Computed values

When Er5Si3 [P63/mcm] is calculated with r²SCAN, the relative increase in electrical resistivity with temperature at 300 K is 0.35 % per K, the 77 K resistivity is 21 micro-ohm cm, the 300 K resistivity of a 8 nm line along the most conductive of the three axes is 150 micro-ohm cm, the current-weighted electron mean free path at 300 K is 3.9 nm, the Drude momentum relaxation time at 300 K is 12 fs and the electronic thermal conductivity from the Wiedemann–Franz law at 300 K is 6.7 W m-1 K-1.
We ran r²SCAN on DyNiIn2 [Cmcm] and found that its relative increase in electrical resistivity with temperature at 300 K is 0.35 % per K, its 77 K resistivity is 4.7 micro-ohm cm, its 300 K resistivity of a 8 nm line along the most conductive of the three axes is 30 micro-ohm cm, its current-weighted electron mean free path at 300 K is 8.9 nm, its Drude momentum relaxation time at 300 K is 15 fs and its electronic thermal conductivity from the Wiedemann–Franz law at 300 K is 31 W m-1 K-1.
We ran PBEsol with spin–orbit coupling on Nb4GaSnC2 [P-6m2, #187] and found that its relative increase in electrical resistivity with temperature at 300 K is 0.40 % per K, its 77 K resistivity is 2.8 micro-ohm cm, its 300 K resistivity of a 8 nm line along the most conductive of the three axes is 25 micro-ohm cm, its current-weighted electron mean free path at 300 K is 6.0 nm, its Drude momentum relaxation time at 300 K is 9.7 fs and its electronic thermal conductivity from the Wiedemann–Franz law at 300 K is 32 W m-1 K-1.
We ran r²SCAN on Sc6Rh7Al16 [Fm-3m, #225] and found that its relative increase in electrical resistivity with temperature at 300 K is 0.37 % per K, its 77 K resistivity is 15 micro-ohm cm, its 300 K resistivity of a 8 nm line along the most conductive of the three axes is 130 micro-ohm cm, its current-weighted electron mean free path at 300 K is 4.2 nm, its Drude momentum relaxation time at 300 K is 11 fs and its electronic thermal conductivity from the Wiedemann–Franz law at 300 K is 7.8 W m-1 K-1.
We ran PBEsol with spin–orbit coupling on YZnSn [P6_3/mmc, #194] and found that its relative increase in electrical resistivity with temperature at 300 K is 0.36 % per K, its 77 K resistivity is 3.9 micro-ohm cm, its 300 K resistivity of a 8 nm line along the most conductive of the three axes is 53 micro-ohm cm, its current-weighted electron mean free path at 300 K is 19 nm, its Drude momentum relaxation time at 300 K is 32 fs and its electronic thermal conductivity from the Wiedemann–Franz law at 300 K is 32 W m-1 K-1.
When ScNiSi [Pnma, #62] is calculated with r²SCAN, the relative increase in electrical resistivity with temperature at 300 K is 0.38 % per K, the 77 K resistivity is 4.7 micro-ohm cm, the 300 K resistivity of a 8 nm line along the most conductive of the three axes is 29 micro-ohm cm, the current-weighted electron mean free path at 300 K is 5.3 nm, the Drude momentum relaxation time at 300 K is 12 fs and the electronic thermal conductivity from the Wiedemann–Franz law at 300 K is 20 W m-1 K-1.
When LaRhIn5 [P4/mmm] is calculated with r²SCAN, the relative increase in electrical resistivity with temperature at 300 K is 0.35 % per K, the 77 K resistivity is 2.8 micro-ohm cm, the 300 K resistivity of a 8 nm line along the most conductive of the three axes is 29 micro-ohm cm, the current-weighted electron mean free path at 300 K is 14 nm, the Drude momentum relaxation time at 300 K is 15 fs and the electronic thermal conductivity from the Wiedemann–Franz law at 300 K is 52 W m-1 K-1.
When LaNi2In [Pmma, #51] is calculated with r²SCAN, the relative increase in electrical resistivity with temperature at 300 K is 0.35 % per K, the 77 K resistivity is 6.7 micro-ohm cm, the 300 K resistivity of a 8 nm line along the most conductive of the three axes is 45 micro-ohm cm, the current-weighted electron mean free path at 300 K is 6.0 nm, the Drude momentum relaxation time at 300 K is 11 fs and the electronic thermal conductivity from the Wiedemann–Franz law at 300 K is 22 W m-1 K-1.
We ran r²SCAN on Ta3CoAl2C [Fd-3m, #227] and found that its relative increase in electrical resistivity with temperature at 300 K is 0.39 % per K, its 77 K resistivity is 8.7 micro-ohm cm, its 300 K resistivity of a 8 nm line along the most conductive of the three axes is 81 micro-ohm cm, its current-weighted electron mean free path at 300 K is 5.2 nm, its Drude momentum relaxation time at 300 K is 15 fs and its electronic thermal conductivity from the Wiedemann–Franz law at 300 K is 12 W m-1 K-1.
When La2Ru2Ga2C [C2/m, #12] is calculated with r²SCAN, the relative increase in electrical resistivity with temperature at 300 K is 0.37 % per K, the 77 K resistivity is 10 micro-ohm cm, the 300 K resistivity of a 8 nm line along the most conductive of the three axes is 62 micro-ohm cm, the current-weighted electron mean free path at 300 K is 4.2 nm, the Drude momentum relaxation time at 300 K is 9.4 fs and the electronic thermal conductivity from the Wiedemann–Franz law at 300 K is 13 W m-1 K-1.
We ran r²SCAN on Sr3Pd2P4 [C2/m] and found that its relative increase in electrical resistivity with temperature at 300 K is 0.36 % per K, its 77 K resistivity is 14 micro-ohm cm, its 300 K resistivity of a 8 nm line along the most conductive of the three axes is 55 micro-ohm cm, its current-weighted electron mean free path at 300 K is 3.6 nm, its Drude momentum relaxation time at 300 K is 5.5 fs and its electronic thermal conductivity from the Wiedemann–Franz law at 300 K is 8.7 W m-1 K-1.
When Th2Tl [I4/mcm, #140] is calculated with r²SCAN, the relative increase in electrical resistivity with temperature at 300 K is 0.34 % per K, the 77 K resistivity is 10 micro-ohm cm, the 300 K resistivity of a 8 nm line along the most conductive of the three axes is 47 micro-ohm cm, the current-weighted electron mean free path at 300 K is 4.4 nm, the Drude momentum relaxation time at 300 K is 9.5 fs and the electronic thermal conductivity from the Wiedemann–Franz law at 300 K is 16 W m-1 K-1.
When Zr5GeSb3 [P63/mcm] is calculated with r²SCAN, the relative increase in electrical resistivity with temperature at 300 K is 0.36 % per K, the 77 K resistivity is 9.0 micro-ohm cm, the 300 K resistivity of a 8 nm line along the most conductive of the three axes is 60 micro-ohm cm, the current-weighted electron mean free path at 300 K is 4.9 nm, the Drude momentum relaxation time at 300 K is 11 fs and the electronic thermal conductivity from the Wiedemann–Franz law at 300 K is 13 W m-1 K-1.
When Hf2Pd [I4/mmm, #139] is calculated with PBEsol with spin–orbit coupling, the relative increase in electrical resistivity with temperature at 300 K is 0.35 % per K, the 77 K resistivity is 3.2 micro-ohm cm, the 300 K resistivity of a 8 nm line along the most conductive of the three axes is 31 micro-ohm cm, the current-weighted electron mean free path at 300 K is 8.5 nm, the Drude momentum relaxation time at 300 K is 14 fs and the electronic thermal conductivity from the Wiedemann–Franz law at 300 K is 45 W m-1 K-1.
We ran r²SCAN on VRh3 [Pm-3m, #221] and found that its relative increase in electrical resistivity with temperature at 300 K is 0.37 % per K, its 77 K resistivity is 1.3 micro-ohm cm, its 300 K resistivity of a 8 nm line along the most conductive of the three axes is 23 micro-ohm cm, its current-weighted electron mean free path at 300 K is 10 nm, its Drude momentum relaxation time at 300 K is 15 fs and its electronic thermal conductivity from the Wiedemann–Franz law at 300 K is 70 W m-1 K-1.
When L12 NbZn3 is calculated with r²SCAN, the relative increase in electrical resistivity with temperature at 300 K is 0.37 % per K, the 77 K resistivity is 1.6 micro-ohm cm, the 300 K resistivity of a 8 nm line along the most conductive of the three axes is 32 micro-ohm cm, the current-weighted electron mean free path at 300 K is 14 nm, the Drude momentum relaxation time at 300 K is 20 fs and the electronic thermal conductivity from the Wiedemann–Franz law at 300 K is 62 W m-1 K-1.
We ran r²SCAN on Ti3AuC [Pm-3m, #221] and found that its relative increase in electrical resistivity with temperature at 300 K is 0.41 % per K, its 77 K resistivity is 3.2 micro-ohm cm, its 300 K resistivity of a 8 nm line along the most conductive of the three axes is 39 micro-ohm cm, its current-weighted electron mean free path at 300 K is 9.4 nm, its Drude momentum relaxation time at 300 K is 22 fs and its electronic thermal conductivity from the Wiedemann–Franz law at 300 K is 26 W m-1 K-1.
We ran PBEsol with spin–orbit coupling on Ta3C2 [R-3m, #166] and found that its relative increase in electrical resistivity with temperature at 300 K is 0.43 % per K, its 77 K resistivity is 1.7 micro-ohm cm, its 300 K resistivity of a 8 nm line along the most conductive of the three axes is 21 micro-ohm cm, its current-weighted electron mean free path at 300 K is 9.8 nm, its Drude momentum relaxation time at 300 K is 14 fs and its electronic thermal conductivity from the Wiedemann–Franz law at 300 K is 52 W m-1 K-1.
We ran r²SCAN on PdRhSe4 [P2/m, #10] and found that its relative increase in electrical resistivity with temperature at 300 K is 0.36 % per K, its 77 K resistivity is 4.2 micro-ohm cm, its 300 K resistivity of a 8 nm line along the most conductive of the three axes is 47 micro-ohm cm, its current-weighted electron mean free path at 300 K is 11 nm, its Drude momentum relaxation time at 300 K is 15 fs and its electronic thermal conductivity from the Wiedemann–Franz law at 300 K is 30 W m-1 K-1.
When PrCuIn [P-62m] is calculated with r²SCAN, the relative increase in electrical resistivity with temperature at 300 K is 0.34 % per K, the 77 K resistivity is 14 micro-ohm cm, the 300 K resistivity of a 8 nm line along the most conductive of the three axes is 53 micro-ohm cm, the current-weighted electron mean free path at 300 K is 4.0 nm, the Drude momentum relaxation time at 300 K is 8.8 fs and the electronic thermal conductivity from the Wiedemann–Franz law at 300 K is 11 W m-1 K-1.
When Sc2PtAuGe2 [P3m1, #156] is calculated with r²SCAN, the relative increase in electrical resistivity with temperature at 300 K is 0.36 % per K, the 77 K resistivity is 4.4 micro-ohm cm, the 300 K resistivity of a 8 nm line along the most conductive of the three axes is 43 micro-ohm cm, the current-weighted electron mean free path at 300 K is 9.2 nm, the Drude momentum relaxation time at 300 K is 13 fs and the electronic thermal conductivity from the Wiedemann–Franz law at 300 K is 29 W m-1 K-1.
We ran r²SCAN on La3Ni2B2N3 [I4/mmm, #139] and found that its relative increase in electrical resistivity with temperature at 300 K is 0.42 % per K, its 77 K resistivity is 2.8 micro-ohm cm, its 300 K resistivity of a 8 nm line along the most conductive of the three axes is 34 micro-ohm cm, its current-weighted electron mean free path at 300 K is 5.7 nm, its Drude momentum relaxation time at 300 K is 9.7 fs and its electronic thermal conductivity from the Wiedemann–Franz law at 300 K is 26 W m-1 K-1.
We ran r²SCAN on Y4PSe2S [P2/m, #10] and found that its relative increase in electrical resistivity with temperature at 300 K is 0.36 % per K, its 77 K resistivity is 4.4 micro-ohm cm, its 300 K resistivity of a 8 nm line along the most conductive of the three axes is 45 micro-ohm cm, its current-weighted electron mean free path at 300 K is 7.6 nm, its Drude momentum relaxation time at 300 K is 11 fs and its electronic thermal conductivity from the Wiedemann–Franz law at 300 K is 26 W m-1 K-1.
We ran r²SCAN on skutterudite LaPt4Ge12 and found that its relative increase in electrical resistivity with temperature at 300 K is 0.35 % per K, its 77 K resistivity is 17 micro-ohm cm, its 300 K resistivity of a 8 nm line along the most conductive of the three axes is 120 micro-ohm cm, its current-weighted electron mean free path at 300 K is 2.4 nm, its Drude momentum relaxation time at 300 K is 3.8 fs and its electronic thermal conductivity from the Wiedemann–Franz law at 300 K is 7.6 W m-1 K-1.